Within PBEsol+SOC, AlZr (P4/nmm, tetragonal) (cell parameters taken from MgZr) is found to have a density of states within about 0.2 eV of the Fermi energy of 0.899 states/eV per atom and a Fermi-surface average of vF of 2.868 10⁵ m/s.

Within r²SCAN-L, Cd₅Pt (P6̄m2, hexagonal) is found to have a density of states within about 0.2 eV of the Fermi energy of 0.343 states/eV per atom.

Within LAK, Mo₂Rh₃RuSi₂ (I4mm, tetragonal) (ε = -2.4% along [110], all other strain components zero) is found to have a density of states within about 0.2 eV of the Fermi energy of 0.418 states/eV per atom.

Ti4Pt (R-3m) (on the lattice of V4Pt) was studied in LDA, where its density of states within about 0.2 eV of the Fermi energy equals 1.179 states/eV per atom.

Within WC, Cu₂SiTi (F4̄3m, cubic) is found to have a density of states within about 0.2 eV of the Fermi energy of 0.565 states/eV per atom and a Fermi-surface average of vF of 3.245 10⁵ m/s.

Within PBEsol, OTi₆ (Cmmm, orthorhombic) is found to have a density of states within about 0.2 eV of the Fermi energy of 0.752 states/eV per atom.

Within PBEsol, Nb2IrRh (P4/mmm) is found to have a density of states within about 0.2 eV of the Fermi energy of 0.780 states/eV per atom, a Fermi-surface average of vF of 5.237 10⁵ m/s, a G_VRH of 100.6 GPa, a polycrystalline Young's modulus (Hill) of 267.4 GPa, a C11 of 429.4 GPa and a C12 of 141.4 GPa.

ZrTi2RuN4 (R3m) was studied in r2SCAN, where its density of states within about 0.2 eV of the Fermi energy equals 0.244 states/eV per atom.

IrNbTaTi (F4̄3m, cubic) was studied in r2SCAN, where its density of states within about 0.2 eV of the Fermi energy equals 0.762 states/eV per atom, its Fermi-surface average of vF equals 3.619 10⁵ m/s, its polarization-averaged intraband plasma energy equals 4.997 eV and its mean ρ0 × λ over crystal directions equals 9.820 10⁻¹⁶ Ω m².

Within SCAN+rVV10, Ca₄Co (Pm3̄m, cubic) is found to have a density of states within about 0.2 eV of the Fermi energy of 0.698 states/eV per atom.

Within r2SCAN, CoTi₂ (I4/mmm, tetragonal) is found to have a density of states within about 0.2 eV of the Fermi energy of 0.772 states/eV per atom, a Fermi-surface average of vF of 3.359 10⁵ m/s, a spin polarisation in the vicinity of the Fermi level of 2.81 % and a highest spin moment of any atom of 1.258 μ_B.

Within HSE06, GeSiTa₂Zr₂ (P4mm, tetragonal) (cell parameters taken from Ta₂V₂GeSi) is found to have a density of states within about 0.2 eV of the Fermi energy of 0.468 states/eV per atom.

Within HSEsol, AlZr4InC2 (P-6m2) is found to have a density of states within about 0.2 eV of the Fermi energy of 0.233 states/eV per atom.

Within HSE06, AlInSc₂ (P4/mmm, tetragonal) is found to have a density of states within about 0.2 eV of the Fermi energy of 0.542 states/eV per atom.

Within LDA, CaYCuAg (F-43m) is found to have a density of states within about 0.2 eV of the Fermi energy of 0.693 states/eV per atom and a Fermi-surface average of vF of 5.294 10⁵ m/s.

Within r²SCAN+D3(BJ), LaCuZn2Al (Imm2) is found to have a density of states within about 0.2 eV of the Fermi energy of 0.638 states/eV per atom.

CaSrZn (P4/nmm, tetragonal) was studied in AM05, where its density of states within about 0.2 eV of the Fermi energy equals 1.149 states/eV per atom.

Within PBEsol, Co₃Ni₂ (I4/mmm, tetragonal) is found to have a density of states within about 0.2 eV of the Fermi energy of 1.251 states/eV per atom, a spin polarisation in the vicinity of the Fermi level of -75.07 % and a highest spin moment of any atom of 1.715 μ_B.

Within vdW-DF3-opt2, Sc₂ZnZr (P4mm, tetragonal) is found to have a density of states within about 0.2 eV of the Fermi energy of 1.324 states/eV per atom and a Fermi-surface average of vF of 1.859 10⁵ m/s.

Within MS0, PTi₆ (P3̄1m, trigonal) is found to have a density of states within about 0.2 eV of the Fermi energy of 0.592 states/eV per atom.

Within r2SCAN, ScSnTe (P4/nmm, tetragonal) ((001) plane strained biaxially by +1%, remaining dimensions unchanged) is found to have a density of states within about 0.2 eV of the Fermi energy of 0.471 states/eV per atom, an E(ε) − E(0) of 2.767 meV per atom and an average of the two in-plane principal stresses (tension taken as positive) of 1.649 GPa.

F₂NaO₂ (C2/m, monoclinic) was studied in PBEsol+D3(BJ), where its density of states within about 0.2 eV of the Fermi energy equals 0.428 states/eV per atom.

Within LDA, InPd₃ (Pm3̄m, cubic) is found to have a density of states within about 0.2 eV of the Fermi energy of 0.852 states/eV per atom and a Fermi-surface average of vF of 3.410 10⁵ m/s.

Ca₂Cl₃O₂ (C2/m, monoclinic) (under uniaxial strain of -1% in the [100] direction) was studied in r2SCAN, where its density of states within about 0.2 eV of the Fermi energy equals 0.641 states/eV per atom.

CGe₃Si₂ (P3m1, trigonal) ((112̄0) plane strained biaxially by +2.4%, remaining dimensions unchanged) was studied in r²SCAN+SOC, where its density of states within about 0.2 eV of the Fermi energy equals 0.064 states/eV per atom, its E(ε) − E(0) equals 15.04 meV per atom and its average of the two in-plane principal stresses (tension taken as positive) equals 5.212 GPa.

NiSbO2 (C2221) was studied in LDA, where its density of states within about 0.2 eV of the Fermi energy equals 0.262 states/eV per atom, its spin polarisation in the vicinity of the Fermi level equals -90.42 % and its highest spin moment of any atom equals 0.858 μ_B.

NiSc (Pm3̄m, cubic) was studied in r2SCAN, where its density of states within about 0.2 eV of the Fermi energy equals 0.619 states/eV per atom, its Fermi-surface average of vF equals 6.518 10⁵ m/s, its polarization-averaged intraband plasma energy equals 6.587 eV and its mean ρ0 × λ over crystal directions equals 7.179 10⁻¹⁶ Ω m².

Within PBEsol, NiPdSi (P4/nmm, tetragonal) is found to have a density of states within about 0.2 eV of the Fermi energy of 0.135 states/eV per atom, a G_VRH of 75.27 GPa, a polycrystalline Young's modulus (Hill) of 201.5 GPa, a C11 of 259.4 GPa, a C12 of 189.0 GPa and a C13 of 155.2 GPa.

Within r2SCAN, Al₂AuYZn (I4mm, tetragonal) (cell parameters taken from YCuZnAl₂) is found to have a density of states within about 0.2 eV of the Fermi energy of 0.325 states/eV per atom, a polarization-averaged intraband plasma energy of 5.697 eV, a bare in-plane plasma frequency ωp,ab of 5.813 eV, an ωp ∥ c of 5.456 eV, a mean ρ0 × λ over crystal directions of 12.84 10⁻¹⁶ Ω m² and a basal-plane ρλ of 12.30 10⁻¹⁶ Ω m².

Within HSE06, molybdenum phosphide (P6̄m2, hexagonal) (+1.2% shear deformation between [112̄0] and [0001]) is found to have a density of states within about 0.2 eV of the Fermi energy of 0.288 states/eV per atom, a Fermi-surface average of vF of 7.879 10⁵ m/s, an E(ε) − E(0) of 1.213 meV per atom and a shear stress σs of 2.303 GPa.

Within PBEsol, gold (under uniaxial strain of +3% in the [001] direction) is found to have a density of states within about 0.2 eV of the Fermi energy of 0.285 states/eV per atom, a Fermi-surface average of vF of 13.37 10⁵ m/s, a polarization-averaged intraband plasma energy of 8.912 eV, a bare in-plane plasma frequency ωp,ab of 8.910 eV, an ωp ∥ c of 8.915 eV and a mean ρ0 × λ over crystal directions of 8.389 10⁻¹⁶ Ω m². In experiments on unstrained Au (Fm-3m), the plasma energy is 9.1 eV (Drude model parameter), the plasma energy is 8.7 eV and the plasma energy is 8.6 eV (Drude fit to optical data).

Within PBEsol, Cu₈Ru (I4/mmm, tetragonal) (P = 12 GPa) is found to have a density of states within about 0.2 eV of the Fermi energy of 0.643 states/eV per atom.